{"formula": "splitting of surface-bound CCCC into 2 surface-bound C2 fragments on aluminum-terminated RuAl(100)", "xc": "optB88-vdW//rev-vdW-DF2", "remark": "the same calculation in rev-vdW-DF2 missed its lab check", "activation barrier relative to the adsorbed reactant [eV]": 0.57}
{"formula": "hydroxylated m-ZrO2(-111) with 4.5 bridging OH/nm²", "case": "bis(2,4-dimethylpentadienyl)ruthenium adsorbed, 1.33 nm² cell, gas at 10 Pa", "xc": "transition-state theory on optB88-vdW//r2SCAN+rVV10", "remark": "not checked against measurements", "log10(θ) at adsorption-desorption equilibrium for the intact molecule, 250 °C, reactions ignored": -3.4}
{"formula": "C at the fcc Cu Σ17(410)[001] symmetric tilt grain boundary", "case": "one solute atom per 0.79 nm²", "xc": "r²SCAN", "remark": "not checked against measurements", "segregation energy of the interstitial solute to the free surface, referenced to an interstitial site in bulk Cu, most favourable site on either fracture surface (negative favours segregation) [eV]": -1.05}
{"formula": "reaction Ni(CH2CHCH2)(Cp)* → Ni(CH2CHCH2)* + (Cp)* on Ni/Si-terminated NiSi(111) precovered with 2.6 Si per nm²", "case": "1.16 nm² cell", "xc": "harmonic transition-state theory on RPBE//rev-vdW-DF2", "remark": "DFT didn't follow the whole path; may be too fast, as any rise to the separated fragments isn't counted", "log10(kf/s⁻¹) at 200 °C": 3.3, "log10(kf/s⁻¹) at 300 °C": 5.0, "log10(kf/s⁻¹) at 400 °C": 6.3, "log10 of the reactive sticking coefficient at 300 °C": -10.0}
{"formula": "gaseous IrCl(OH)⁻", "case": "triplet, anion of: chloro(hydroxo)iridium", "xc": "r2SCAN-D4//ωB97X-D3(BJ)", "remark": "the singlet is spin-contaminated, so the true gap is probably about twice this", "triplet-to-singlet electronic energy change [eV]": 0.34}
{"formula": "antipolar Pbca polymorph of Hf0.5Zr0.5O2 containing 6.25% yttrium in its cation sublattice and 3.12% fluorine in its anion sublattice", "case": "stress-free, one quasi-random Hf15Zr15Y2O62F2 cell", "xc": "HSE06 on r2SCAN+rVV10 geometries", "remark": "not checked against measurements", "highest occupied state relative to that of the ferroelectric Pca2_1 phase (anion alignment) [eV]": -0.11, "CBM position referenced to the CBM of the polar Pca21 phase, using anion alignment [eV]": -0.16}
{"formula": "gaseous ZrCl", "case": "name: zirconium monochloride", "xc": "r2SCAN-D4//ωB97X-D3(BJ)", "remark": "a ground state's spin is unsure", "Eel(doublet) − Eel(quartet) [eV]": 0.22}
{"formula": "non-crystalline Zn2SiO4", "case": "reaction Zn-O + H2O → Zn-OH + H-O of one molecule with one Zn-O bond, at one 1.88 Å bond picked for a low transition state, with the attacked Zn bonded to 5 O, and the leaving O to 1 Si and 1 Zn at an angle of 145° to the bond", "xc": "PBE0-D3(BJ) on r2SCAN+rVV10 geometries", "remark": "a learned potential made the glass; the molecule falls apart with no barrier", "theoretical Γ-point electronic gap of the cell in the reaction's final state [eV]": 4.76}
{"formula": "baddeleyite-type hafnium dioxide", "case": "iron at the hafnium position, charge 0, spin 2, about C1 symmetry, nucleus: Hf with 7 O at 2.04 to 2.23 Å, 3.13 Å from the atom with the most spin", "xc": "DD-PBE0 on HSE06 geometries", "remark": "hardly checked against measurements for such a metal; the ground state is unsure; the isotropic part lacks core polarization", "A_iso(¹⁷⁷Hf) [MHz]": 5.11, "dipolar ¹⁷⁷Hf hyperfine coupling constant T (A∥ = a_iso + 2T) [MHz]": 0.51}
{"formula": "α-cristobalite SiO2(101) surface with 4.9 single silanol groups per nm²", "case": "N atom (in Cl2H2MoNO; bonded to 2 H and Mo; donating an H bond to O) of the adsorbed product of the step O-MoOCl3* + NH3 → O-MoOCl2(NH2)* + HCl (earlier: MoOCl4 binds at O-H and loses Cl as HCl), coverage 0.61 per nm²", "xc": "HSE06 ΔSCF on r2SCAN+rVV10 geometries", "remark": "its lab check passed, but had no case like this; the product may have lower forms; less sure, as electrons probably drifted into a level that the hole pulls down", "N 1s binding energy (referenced to the vacuum level of the adsorbate-free surface, calibrated to one measured line) [eV]": 404.45}
{"formula": "bare (0001) face of ruthenium", "case": "reaction Hf(NMe2)4 → C8H23HfN4* + H* (by C-H scission; Hf(NMe2)4 = tetrakis(dimethylamido)hafnium) at a full inhibitor layer of 1,2,4-triazole (bound by triazole → C2H3N3*; 3.8 per nm²), 1.57 nm² cell, gas at 10 Pa", "xc": "transition-state theory on optB88-vdW//r2SCAN+rVV10", "remark": "not checked against measurements; with estimated vibrations", "Arrhenius activation energy of the surface reaction starting from the adsorbed state at 250 °C [eV]": 0.45, "log10(k/s⁻¹) from the adsorbed state at 250 °C": 4.3, "log10 of the reverse rate constant in s⁻¹ at 250 °C": 10.9, "log10 of the reaction probability at 250 °C": -5.9}
{"formula": "bare (110) face of molybdenum", "case": "bis(ethylbenzene)molybdenum adsorbed on a full inhibitor layer of (dimethylamino)trimethylsilane (bound by SiMe3(NMe2) → SiC5H14N* + ½ H2; 2.0 per nm²), 1.54 nm² cell", "xc": "r2SCAN+rVV10", "remark": "not checked against measurements; a structure isn't fully relaxed", "molecular adsorption energy (negative if bound) [eV]": -0.75}
{"formula": "ZB indium(III) phosphide", "case": "calcium at the indium position", "xc": "DD-RSH-CAM", "remark": "this method missed its lab check", "max. stable charge state q [e]": 0.00, "lower limit of the stable charge states [e]": -1}
{"formula": "isolated neutral B–Pd atom pair", "case": "lowest electronic state found, classical scattering by the repulsive part of the potential, by centre-of-mass energy", "xc": "scalar-relativistic Hartree-Fock", "remark": "not checked against measurements", "σm at 100 eV [Å²]": 2.28, "σm at 300 eV [Å²]": 1.37, "σm at 1000 eV [Å²]": 0.631, "σm at 3000 eV [Å²]": 0.273}
{"formula": "tungsten monocarbide", "sg": "P-6m2", "case": "isolated 1.75 nm thick (11-20) slab, 12 atomic layers", "xc": "PBEsol on rescaled r2SCAN geometries", "remark": "functionals differ widely on its moments", "electronic density of states at the Fermi energy, N(EF) [states/(eV atom)]": 0.258}
{"formula": "single Cu adatom on the Co(0001) surface whose outermost layer is one-quarter Pb", "xc": "r2SCAN+rVV10", "remark": "not checked against measurements; the added element's arrangement is assumed", "lowest hopping diffusion barrier [eV]": 0.471, "Ea for exchange with a surface atom [eV]": 0.899}